First-principles data

NH$_{3}$-aided aqueous reaction of water with the SiO$_{2}$ model cluster Si(OSiH$_{3}$)$_{3}$-OSiH$_{3}$ that breaks the Si–O bond, 3 extra explicit H2O, [etchant] = 1 M, associative pathway
functional: PBE0-D3(BJ)/SMD//B3LYP-D4
remark: this method missed its lab check
largest free energy barrier at 25 °C measured from the reactants or any preceding minimum: 71.7 kJ/mol
log10(k$_{Eyring}$/s⁻¹) per bond at 25 °C with 1 mol/L etchant: 0.2

RuCp2 adsorbed on Ru(10-15) precovered with 8.9 NH per nm², in-plane cell area 1.69 nm²
functional: rev-vdW-DF2
remark: this method missed its lab check on clean surfaces
ΔE$_{ads}$ (negative for stable adsorption): -0.84 eV

bare AlN(10-10), ordered monolayer of the phosphonic acid C2H7O3P (R-PO(OH)2 → RPO3H* + H*, R = ethyl, H* on a surface anion)
functional: r²SCAN+rVV10 on rev-vdW-DF2 geometries
remark: not checked against measurements; a small difference, which magnifies errors; at one density or more, protons moved, so the layer isn't quite the equation's product
ΔE per added molecule (2.59 → 3.24 molecules/nm², ΔE < 0 favorable): -7.7 eV

SiH$_{3}$CH$_{3}$* → CH$_{3}$* + SiH$_{3}$* over NiSi(111) terminated by Ni and Si, CH$_{2}$CHCH$_{2}$ precoverage 1.7 nm⁻², in-plane cell area 1.16 nm²
functional: r²SCAN+rVV10//rev-vdW-DF2
remark: the same calculation in rev-vdW-DF2 missed its lab check on clean surfaces' barriers; the clean surface was searched harder than the layer; it binds differently on the clean surface
E$_{TS}$(covered) − E$_{TS}$(clean), both relative to the gas phase: -0.56 eV

the gas-phase dissociative electron attachment e⁻ + VCpF → VCp⁻ + F
functional: ωB97M-V//ωB97X-D3(BJ)
remark: not checked against measurements; a ground state's spin is unsure
thermochemical threshold at 0 K: 6.32 eV

Ti$_{5}$Si$_{3}$ [P6$_{3}$/mcm, #193], Mn$_{5}$Si$_{3}$-type phase, under pure shear stress on (01$\bar{1}$0) along [2$\bar{1}$$\bar{1}$0]
functional: GGA-PBEsol
remark: the same calculation in r2SCAN missed its lab check
ideal shear strength (first maximum of the true stress): 21.6 GPa

GaN(10$\bar{1}$0) with NH$_{2}$ on every surface Ga and H on every surface N, one per atom, reaction NH2* + N2H4 → NHNH2* + NH3 (surface group's replacement), A = 0.99 nm² per surface cell
functional: RPBE//r²SCAN+rVV10
remark: not checked against measurements
binding energy before reaction (negative if bound): 0.02 eV
energy of the separated products relative to the separated reactants: 0.14 eV
reaction energy at the most stable site found, from separated reactants to separated products: -0.01 eV
reaction energy excluding product desorption (separated reactants to adsorbed products): 0.15 eV
desorption energy of the gaseous product: -0.01 eV

ordered Hf$_{0.5}$Zr$_{0.5}$O$_{2}$ [Pc, #7], substitutional scandium on the hafnium site paired with a vacancy on the oxygen sublattice, on the O sublattice with 2 Hf and 1 Zr neighbours, average bond length 2.11 Å, total magnetization 1 μB for q = +2 and 0 μB for q = +1
functional: HSE06
ΔQ in the one-dimensional configuration coordinate diagram (+2/+1): 2.76 amu^½ Å
ΔR$_{max}$ between charge states +2 and +1: 0.18 Å

amorphous InGaZnO_x (In/Ga/Zn molar ratio 1/3/2), O atom (bonded to 1 Ga and 2 Zn at 1.82 to 1.99 Å) (the lower in coupling of 2 such), undefected host, quenched structure no. 6
functional: r²SCAN
remark: such values missed their lab check; a learned potential made the glass
¹⁷O quadrupolar coupling constant C_Q: 4.15 MHz
quadrupolar asymmetry parameter η$_{Q}$: 0.83

substitutional N on the O site in amorphous Ga-Zn-O (Ga:Zn = 1:2), at an O site with original bond lengths of 1.86 and 1.88 Å (Ga–O) and 1.96 Å (Zn–O)
functional: HSE06
remark: a learned potential made the glass; not checked against measurements, and a related check on crystals missed; one site in one model
charge-state transition level (+1/-1) referenced to the VBM: 1.36 eV

ordered Ga$_{0.875}$Al$_{0.125}$As [F$\bar{4}$3m, #216], substitutional zinc on the aluminum site, atomically ordered alloy, growth limit most favourable to defect formation, zinc and aluminum chemical potentials of -0.22 and -1.03 eV, respectively, measured from the elements
functional: r²SCAN with HSE06 band edges + a hydrogenic model with r²SCAN's band mass
remark: not checked against measurements
charge-state 0 formation energy (E$_{F}$ at the VB maximum): 0.55 eV

clean Ge(100)-p(2×2) with buckled dimers, Cl atom (bonded to Ge of the surface) of the adsorbed product of the step SiCl3* → SiCl2* + Cl* (earlier: Si2Cl6 dissociates at its bond to SiCl3; SiCl3 = trichlorosilyl), θ = 0.78 nm⁻²
functional: HSE06 ΔSCF on r²SCAN+rVV10 geometries
remark: its lab check passed, but had no case like this; the product may have lower forms
Cl 2p3/2 BE (vs. E$_{vac}$ of the adsorbate-free surface, one-point calibration to experiment): 203.01 eV

amorphous In-Ga-Zn oxide (In:Ga:Zn = 3:2:1), O atom (neighbours Ga at 1.95 Å (which has 4 O), Zn at 2.09 Å (5 O), In at 2.20 Å (5 O), In at 2.23 Å (6 O); 2.53 Å from the defect) at an O vacancy holding one H (charge +1; as H on metal; the missing O was bonded to 1 In, 1 Ga and 1 Zn; nearest metals Ga at 1.8 Å, In at 2.1 Å, Zn at 2.3 Å, Ga at 3.1 Å and In at 3.7 Å)
functional: r²SCAN
remark: not checked against measurements; a learned potential made the glass; without the cell's charged background, about 0.2 eV higher per unit of positive charge; with the core hole its sign may differ
ΔE$_{B}$(O 1s, initial state) with respect to the pristine-film O average: 0.53 eV
initial-state O 1s core-level shift (CLS) from the same atom's binding energy in the pristine structure: 0.50 eV

gaseous CHClBr2, name: dibromochloromethane
functional: binary-encounter-Bethe (BEB) theory on G0W0 levels//ωB97X-D3(BJ)
remark: not checked against measurements
peak position of the electron-impact ionization cross section: 65 eV

bare θ-TaN(0001), ending in Ta, ordered monolayer of the thiol C4H10S (R-SH → RS* + ½ H2, R = butyl)
functional: optB88-vdW on rev-vdW-DF2 geometries
remark: not checked against measurements; the uncoated surface has a lower, rebuilt form; a small difference, which magnifies errors
ΔE per added molecule (3.84 → 4.48 molecules/nm², ΔE < 0 favorable): -3.5 eV
ΔE per added molecule (4.48 → 5.38 molecules/nm², ΔE < 0 favorable): -1.5 eV

H$_{2}$O* dissociation to OH* + H* on CH$_{2}$CHCH$_{2}$/Rh(211) with 2.8 CH$_{2}$CHCH$_{2}$ species/nm², in-plane cell area 1.07 nm²
functional: r²SCAN+rVV10//rev-vdW-DF2
remark: the same calculation in rev-vdW-DF2 missed its lab check on clean surfaces' barriers; any barrier to entering the layer is left out; the slab's lower magnetic state isn't used
transition-state level on the energy profile, with the gas-phase reactant as zero: 0.15 eV

gas-phase ligand exchange between TiHBr$_{3}$ and SiH$_{4}$ to form TiH$_{2}$Br$_{2}$ and SiH$_{3}$Br
functional: ωB97X-D3(BJ)
bond length r(Ti–Br) (reactant 1, reacting bond): 2.30 Å
Mayer bond order in reactant 1 of the Ti–Br bond involved in the reaction: 1.20
first reactant's Hirshfeld charge on titanium: 0.34 e
second reactant's reacting Si–H bond length: 1.48 Å
Mayer bond index for the Si-H bond that reacts in the second reactant: 0.96
Hirshfeld charge on Si in the second reactant: 0.29 e

near-interface V_Ga at Al$_{2}$O$_{3}$/Ga-terminated GaAs(001), 3.2 Å into the GaAs from interface 1, the upper cation-terminated (001) face of GaAs against Al2O3, at a site bonded to 4 As, Fermi level at the VBM of GaAs, against α-Ga
functional: HSE06
remark: one site in one model; not converged with the cell's size; a hybrid's energy for a metal is a doubtful reference; not checked against measurements
E$_{f}$ (q = -2): 4.59 eV
E$_{f}$ (q = -3): 5.32 eV

(0001) face of beta-Si$_{3}$N$_{4}$ bearing 6.0 fluorine atoms and 6.0 NH per square nanometer, ligand transfer F* + SiCl2(CH3)2 → Cl* + SiFCl(CH3)2, which hands Cl to a top Si atom (originally bonded to 3 N and 1 F), surface area of 1.50 nm² per cell
functional: rev-vdW-DF2//r²SCAN+rVV10
remark: not checked against measurements
initial-state adsorption energy E$_{ads}$ (negative values indicate binding): -0.35 eV
ΔE (separated reactants → separated products): 0.16 eV
E(adsorbed products) − E(separated reactants): -0.27 eV
product desorption energy: 0.43 eV

amorphous In-Ga-Zn oxide (In:Ga:Zn = 2:3:1), Ga atom (bonded to 4 O; 2.79 Å from the defect) at an O vacancy holding one H (charge +1; as H on metal; the missing O was bonded to 1 In and 2 Ga; nearest metals Ga at 1.6 Å, In at 2.5 Å, Ga at 2.8 Å, Ga at 2.8 Å and In at 3.2 Å)
functional: HSE06 on r²SCAN geometries
remark: such values missed their lab check; a learned potential made the glass; includes a lasting rearrangement of the glass; the sign means little, as η is near 1
NQCC C_Q for Ga-71: -9.5 MHz

TiAl$_{3}$ [I4/mmm, #139], vacancy-assisted beryllium migration, substitutional on the Al site, paired with V_Al
functional: PBEsol on r²SCAN geometries
remark: not checked against measurements; the host rearranges differently round the pair and the lone vacancy; in the lowest pair an atom of Ti has filled the Al vacancy and left its own site empty
solute–vacancy binding energy (positive = attractive): 0.14 eV

amorphous HfO2 with 6.7 OH per nm², surface O atom (bonded to H and Hf, and to Ta of the adsorbate; 0.2 Å above the adsorbate-free surface's top heavy atom) beside the adsorbed product of the step O-H* + Ta(NtBu)(NEt2)3 → O-Ta(NtBu)(NEt2)2* + HNEt2, coverage 0.84 per nm²
functional: r²SCAN on r²SCAN+rVV10 geometries
remark: one small patch, and a learned potential made the glass; the product may have lower forms
Bader effective charge of oxygen in the ground state: -1.33 e
Q$_{Bader}$ of O (final state, incl. core-hole charge): -0.82 e

a Si dangling bond (backed by three O) near the interface of SiO2 on Si0.5Ge0.5(001) strained to Si, 3.6 Å into the amorphous SiO2 from interface 2, total charge 0, reaction: Si-H + HF → Si-F + H2
functional: HSE06 + transition-state theory with a kT/h prefactor
remark: one path at one site in one model; the reactants have a lower arrangement; not checked against measurements
log10 k$_{f}$ (k$_{f}$ in s⁻¹, ZPE-corrected) at 125 °C: -0.4
log10 k$_{f}$ (k$_{f}$ in s⁻¹, ZPE-corrected) at 400 °C: 5.3

vacant Si site near the boundary between Al$_{2}$O$_{3}$ and a Si(001) substrate, 8.6 Å into the Si from interface 2, the lower (001) face of Si against Al2O3, at a site bonded to 4 Si
functional: r²SCAN
remark: one site in one model; a broken-symmetry spin state; the same calculation in HSE06 missed its lab check
thermodynamic charge-state transition energy (+1/0) from the top of the silicon valence band: 0.04 eV
thermodynamic charge-state transition energy (0/-1) from the top of the silicon valence band: 0.48 eV

W substituting for Ru at the Σ9 (221)[1-10] symmetric tilt grain boundary in CsCl-type RuAl, one solute atom per 0.80 nm²
functional: RPBE
remark: not checked against measurements
segregation energy at the most stable site, relative to a substitutional site in bulk RuAl (negative = favorable segregation): -0.98 eV

4H-SiC, substitutional chlorine on the carbon site paired with substitutional phosphorus on the silicon site, 4H polytype, charge +1, spin 1/2, on the hexagonal site of C and the hexagonal site of Si, about Cs symmetry, nucleus: Si with 4 C at 1.89 to 1.90 Å, 2.65 Å from the atom with the most spin
functional: DD-PBE0 on HSE06 geometries
Voronoi spin population of the atom: 0.053 electrons

elementary step CF$_{3}$C(O)CO* + * → CF$_{3}$CO* + CO* on Ir(100)
functional: harmonic transition-state theory on RPBE//rev-vdW-DF2
log10 of the rate constant of the forward reaction in s⁻¹ at 200 °C: 13.0
log10 of the rate constant of the forward reaction in s⁻¹ at 300 °C: 13.1
log10 of the rate constant of the forward reaction in s⁻¹ at 400 °C: 13.1
log10 of the reverse reaction rate per site in s⁻¹ at unit coverages and 300 °C: -3.0

Mo$_{2}$C [Pbcn, #60], substitutional iridium on the carbon site, element-rich limits at μ$_{i}$ = μ$_{i}$(pure element) or where a vacancy formation energy reaches zero, other compounds neglected
functional: RPBE on r²SCAN geometries
remark: not checked against measurements
heat of solution of bulk iridium at the Mo-rich limit: 4.38 eV
heat of solution of bulk iridium at the C-rich limit: 4.93 eV

near-interfacial In_i defect in an a-Al$_{2}$O$_{3}$/a-InGaZn$_{4}$O$_{7}$ stack, 4.7 Å into the amorphous InGaZn4O7 from interface 2, bonded to 5 O at charge +3, Fermi level at the VBM of amorphous InGaZn4O7, against tetragonal In
functional: HSE06
remark: one site in one model; includes a wider rearrangement of the stack; the defect moves or rebonds away from this site; a hybrid's energy for a metal is a doubtful reference; not checked against measurements
E$_{f}$ (q = +3): -5.76 eV

a free-standing (100) film of 8 cation layers cut from anatase (I41/amd) TiO2, 2×1 cell, with 2 × (O replaced by 2 Cl) on each face per 72 Å² cell
functional: one-shot HSE06 on r²SCAN+rVV10 orbitals and geometries
remark: not checked against measurements; the k-mesh can miss a band edge
IP (average of both sides): 9.05 eV

Si, platinum on a lattice site paired with an interstitial lithium atom, charge 0, spin 1/2, about C1 symmetry, nucleus: Si with 3 Si at 2.35 to 2.38 Å, 1 Pt at 2.36 Å and 1 Li at 2.67 Å, 2.36 Å from the atom with the most spin
functional: r²SCAN on HSE06 geometries
remark: the ground state is unsure; the isotropic part lacks core polarization
Si-29 contact hyperfine constant: -98.0 MHz
b(²⁹Si) (A∥ = a + 2b): -19.2 MHz

α-AlF3(01-12) at its sixfold site, reaction Al(NMe2)2* + F* → Al vacancy + AlF(NMe2)2(g) at a top Al atom (originally bonded to 6 F), 1.92 nm² cell
functional: HSE06-D3(BJ)//r²SCAN+rVV10
remark: not checked against measurements; a state may be metastable
energy required for desorption of the etch product: 4.72 eV